First-principles data

EuCd2Sb2 in P-3m1, (0001) face, 14.9 Å film | DFT (LDA) (remark: doubtful) | density of states within about 0.2 eV of the Fermi level: 0.521 states/eV per atom